rev-vdW-DF2//r2SCAN+rVV10 gives the etch step F(g) → F (on its neighbour Si), with the surface's Si-Si parted (the first reaction of F• near the Ge-Si dimer bond of (*Ge)2(*SiF)GeF) on Si0.5Ge0.5(100)-(2×1), with one F on each dimer atom (1.22 nm² cell) (remark: not checked against measurements; a structure isn't fully relaxed; its electronic state is in doubt; one random arrangement of the alloy) a ΔE_rxn (separated reactants → product) of -3.99 eV. r2SCAN+rVV10 gives the reaction Ga-O + HF → Ga-F + H-O of one molecule with one Ga-O bond in InGaZnO₄ glass (at one 2 Å bond picked for a low transition state, with the attacked Ga bonded to 5 O, and the leaving O to 2 Ga and 2 In at angles of 93°, 100° and 121° to the bond) (remark: a learned potential made the glass; other bonds change too; the molecule splits at another bond first; the attacked bond doesn't fully break) a ZPE correction to ΔE_rxn (relative to the separated gas molecule and glass) of 0.11 eV. r²SCAN predicts that In-site-doped InGaZnO₄ (R3m, Sn/(Sn + In) = 6.25 at.%, N_Sn = 7.7×10²⁰ cm⁻³) (crystal with Ga and Zn in separate layers, periodic array of neutral dopants, at the undoped r2SCAN lattice, no spin-orbit coupling) (remark: not checked against measurements) has a doping-induced valence band edge shift (aligned at the host cores) of 0.006 eV, a spectral weight retained by the valence band edge of 100 %, a Sn share of the VB edge of 0.0 %, a ΔE_CBM (doped minus undoped, host cores aligned) of -0.076 eV, a Bloch spectral weight of the CB edge of 99 % and a Sn contribution to the conduction band minimum of 2.3 %. PBEsol at r2SCAN's lattice gives Si on Zr's site in monoclinic ZrO2 (P21/c) (charge 0, C1 symmetry, local vibrational mode: the 2nd highest of 3) (remark: its lab check passed, but had no case like this; the structure may be metastable in r2SCAN) a ν_harm of 823 cm⁻¹. transition-state theory on r2SCAN+rVV10 gives the reaction B-O + H2O → B-OH + H-O of one molecule with one B-O bond in boron-doped amorphous silica (4 B per 15 Si, Si₃₀B₈O₇₂ supercell) (at one 1.36 Å bond picked as typical, with the attacked B bonded to 3 O, and the leaving O to 1 B and 1 Si at an angle of 125° to the bond) (remark: not checked against measurements; the glass is a bond-switching model; may be several orders of magnitude too high; no tunnelling or back reaction) a lg k at 25 °C (rate constant k in s⁻¹, reactant molecule already beside the bond) of -4.2 and a log10 of the number of reactions per bond per second at 25 °C when equilibrated with the gas at 1 bar of -6.2. rev-vdW-DF2 gives AlH₂F adsorbed on the Al/Rh termination of RhAl(110) a ΔE_ZPE upon adsorption of 0.01 eV, a net adsorbate charge (Bader partitioning of the electron density) of 0.68 e, an adsorbate-induced work function change, one adsorbate per 1.01 nm² of 0.26 eV and a highest adsorbate normal-mode frequency (harmonic approximation) of 1754 cm⁻¹. HSE06 ΔSCF on r2SCAN+rVV10 geometries predicts that a C atom (in a molecule with no bond to the surface; bonded to O and Co; one of 6 alike) of intact adsorbed dicobalt hexacarbonyl tert-butylacetylene on amorphous SiO₂ surface with Si-CH₃ species at an areal density of 4.1 nm⁻² (coverage 0.69 per nm²) (remark: its lab check passed, but had no case like this; one small patch, and a learned potential made the glass; less sure, as electrons probably drifted into a level that the hole pulls down) has a C 1s core-level binding energy (CLBE, from the surface's pre-adsorption vacuum level, aligned to one measured peak) of 292.68 eV. rev-vdW-DF2 gives the elementary step Al(C₂H₅)Cl* + * → AlCl* + C₂H₅* on Al-terminated RuAl(100) (remark: this method missed its lab check) an intrinsic activation energy of the surface step, from the adsorbed reactant of 0.56 eV. rev-vdW-DF2 gives CH₂N/Mo(111) (remark: this method missed its lab check) a formation energy referenced to gas-phase CH₄, NH₃ and H₂ of 0.25 eV. collision-limit rate theory on ωB97M-V//ωB97X-D3(BJ) gives HfF₄ + N₂H₄ → Hf(NH₂NH)F₃ + HF (gas-phase protonolysis) (remark: this method missed its lab check on rates; no saddle was found, and the real rate may be far lower; a second search found a slower path, over a saddle) a decadic logarithm of an upper limit on the reaction rate constant in cm³ per molecule per second at 100 °C in the high-pressure limit of -17.9, a decadic logarithm of an upper limit on the reaction rate constant in cm³ per molecule per second at 200 °C in the high-pressure limit of -16.1, a decadic logarithm of an upper limit on the reaction rate constant in cm³ per molecule per second at 300 °C in the high-pressure limit of -14.9 and a decadic logarithm of an upper limit on the reaction rate constant in cm³ per molecule per second at 400 °C in the high-pressure limit of -14.1. HSE06 ΔSCF on r2SCAN geometries predicts that interstitial Re in diamond cubic Si (Fd-3m) (charge +1, atom: Si with 4 Si at 2.34 to 2.40 Å and 1 Re at 2.43 Å, 2.4 Å from the defect) (remark: such values missed their lab check; one k-point can split like atoms by about 0.3 eV; the frozen core may make Si's shifts 10 to 20% too large) has a Si 2p core-level binding energy shift from the defect-free crystal of 0.75 eV. r²SCAN predicts that Zr replacing Ga in wurtzite GaN (#186) (charge +1) (remark: such values missed their lab check) has an average initial-state N 1s core-level shift (CLS, binding-energy scale) from pristine bulk for 3 atoms in the shell 2.1 Å from the defect center, lower in value of the shell's 2 environments of 0.32 eV, a N 1s BE(defective) − BE(pristine), initial state only, single atom, higher-valued of 2 kinds of site at 2.1 Å from the defect centre of 0.40 eV and an initial-state N 1s core-level binding energy shift relative to the pristine crystal for an atom 3.1 Å from the defect center of 0.58 eV. LAK on r2SCAN geometries predicts that an O atom (bonded to 1 In, 1 Ga and 1 Zn; 3.93 Å from the defect) at interstitial H (charge +1; as a hydroxyl; nearest metals Zn at 2.4 Å, Ga at 2.5 Å, Zn at 2.6 Å, Zn at 2.8 Å and Zn at 2.9 Å) in amorphous multicomponent oxide with In, Ga and Zn cations in a mole ratio of 1:3:6 (remark: such values missed their lab check; a learned potential made the glass; the sign means little, as η is near 1) has a ¹⁷O C_Q of 4.56 MHz. GGA-PBEsol gives lutetium-doped wurtzite GaN (16.7% of cation sites) ((0001) film at -3% biaxial strain, one quasi-random Ga40Lu8N48 cell, single domain) (remark: not checked against measurements) a piezoelectric coefficient e33 of 0.54 C/m², a piezoelectric coefficient e31 of -0.63 C/m², a piezoelectric coefficient e15 of -0.47 C/m² and an e31,eff of a substrate-clamped thin film of -0.82 C/m². r2SCAN + T-matrix and Boltzmann transport predicts that Sb replacing Ga in cubic GaAs (charge +2, no free-carrier scattering) (remark: this method missed its lab check on dopants that give free carriers; the defect's scattering is probably a little low; the change in the bonds probably reaches beyond the atoms calculated) has a n_defect for a 10% reduction in κ_L at 300 K of 3.3e+19 per cm³ and a n_defect for a 50% reduction in κ_L at 300 K of 4.8e+20 per cm³. r²SCAN gives an O atom (bonded to 3 In and 1 Ga; 3.69 Å from the defect) at an O vacancy (charge +2; the missing O was bonded to 3 In; nearest metals In at 2.6 Å, In at 2.6 Å, In at 2.7 Å, In at 3.1 Å and In at 3.5 Å) in amorphous multicomponent oxide with In, Ga and Zn cations in a mole ratio of 3:1:1 (remark: such values missed their lab check; a learned potential made the glass) a ¹⁷O C_Q of 3.03 MHz and a quadrupolar asymmetry parameter η_Q of 0.88. PBEsol ΔSCF on HSE06 geometries predicts that an O atom (bonded to 1 C at 1.39 Å, 1 Al at 1.99 Å and 1 Ga at 2.18 Å; bonded to the added C; 0.2 Å into the amorphous InGaZnO4 from the interface) at C on O's site with added H (charge +3; 0.3 Å into the amorphous InGaZnO4 from the interface) in a stack of amorphous Al₂O₃ film on amorphous InGaZnO₄ (remark: atoms' shifts narrowly missed their lab check; one small model of the interface; includes a wider rearrangement of the stack; atoms move off their sites; a lower structure may be missing) has an O 1s core-level shift relative to the same atom in the defect-free structure of 1.33 eV, an O 1s binding-energy shift excluding final-state screening, vs. the same atom with no defect of 1.46 eV and a final-state component of the O 1s CLS vs. the same atom in the defect-free cell of -0.13 eV. transition-state theory on r2SCAN-D4//PBE0-D3(BJ) gives the gas-phase reaction Al(OtBu)3 + H2S → Al(OtBu)2(SH) + tBuOH (remark: not checked against measurements; the saddle lies below the separated products; the reactants first form a complex; the barrier from the reactants' complex may be much higher) a log10(k′/s⁻¹), with k′ the pseudo-first-order rate constant at 100 Pa co-reactant and 200 °C of 6.1, a log10(k′/s⁻¹), with k′ the pseudo-first-order rate constant at 100 Pa co-reactant and 300 °C of 5.7 and a log10(k′/s⁻¹), with k′ the pseudo-first-order rate constant at 100 Pa co-reactant and 400 °C of 5.2. r²SCAN gives an H atom (nearest O at 0.990 and 2.41 Å; its O has Ga at 1.96 Å (which has 5 O), In at 2.18 Å (6 O), Zn at 2.29 Å (5 O)) at an O vacancy holding two H (charge +1; as one H on metal and a hydroxyl; the missing O was bonded to 2 Ga and 2 Zn; nearest metals Zn at 1.7 Å, Ga at 1.9 Å, Ga at 2.3 Å, Zn at 2.5 Å and Ga at 3.4 Å) in amorphous multicomponent oxide with In, Ga and Zn cations in a mole ratio of 1:3:2 (remark: a learned potential made the glass; it may ionize in a larger cell; this form is never the stable one in HSE06) a s-projected atomic spin population (PAW sphere) of -0.003 electrons. scalar-relativistic ωB97M-V predicts that an isolated pair of neutral Co atoms (lowest electronic state found, relative to the separate atoms) (remark: not checked against measurements) has an interaction potential at an internuclear distance of 0.25 Å of 7821.8 eV, an interaction potential at an internuclear distance of 0.3 Å of 5050.7 eV, an interaction potential at an internuclear distance of 0.35 Å of 3441.0 eV, an interaction potential at an internuclear distance of 0.4 Å of 2422.4 eV, an interaction potential at an internuclear distance of 0.45 Å of 1659.1 eV and an interaction potential at an internuclear distance of 0.5 Å of 1153.8 eV. HSE06 gives the nitrogen-decorated oxygen vacancy close to the a-Al₂O₃/bixbyite-In₂O₃(001) interface (7.3 Å into the bixbyite In2O3 from interface 1) (remark: one site in one model; not checked against measurements) a passivation reaction energy E_r w.r.t. molecular N₂, with the Fermi level midway between the VBM and CBM of In₂O₃ in the bixbyite structure (negative values exothermic) of 3.29 eV and a passivation reaction energy (negative if exothermic) from NH3, releasing 3/2 H2 (Fermi level at mid-gap of bixbyite In2O3) of 4.41 eV. HSE06 on r2SCAN geometries gives a Zn atom (neighbours O at 1.90, 1.92, 2.00 and 2.23 Å; H at 1.76 Å; nearest metal Zn at 2.82 Å; 1.76 Å from the defect) at interstitial H (charge 0; as H on metal; nearest metals Zn at 1.7 Å, Zn at 1.8 Å, Ga at 2.9 Å, Ga at 3.0 Å and In at 3.1 Å) in amorphous multicomponent oxide with In, Ga and Zn cations in a mole ratio of 1:4:1 (remark: a learned potential made the glass; the structure isn't a minimum in HSE06; this form is never the stable one in HSE06) a s-projected atomic spin population (PAW sphere) of -0.011 electrons, a n_p↑ − n_p↓ within the atomic PAW sphere of 0.012 electrons and a spin-up minus spin-down d occupation in the atom's PAW sphere of 0.055 electrons. ωB97M-V/C-PCM//B3LYP-D4 predicts that the aqueous cleavage of the B-O bond of [B(OH)F2-OSiH3]⁻ (a cluster model of borosilicate glass) by water (3 further explicit waters, in pure water, dissociative path) (remark: this method missed its lab check) has a Gibbs free energy of the reactant complex relative to the separated reactants at 25 °C of 11.6 kJ/mol, a G(intermediate) − G(separated reactants) at 25 °C (bond cleaved, no new bond in its place) of 87.4 kJ/mol and a Gibbs free energy of the product complex relative to the separated reactants at 25 °C of 22.2 kJ/mol. ωB97M-V//ωB97X-D3(BJ) gives the fragmentation of an isolated Mo(C₄H₆)(CO)₂ molecule into Mo(C₄H₆)(CO)⁻ and CO upon electron attachment (ligand: butadiene) (remark: not checked against measurements; a ground state's spin is unsure) a thermochemical threshold E_th(0 K) of 1.02 eV.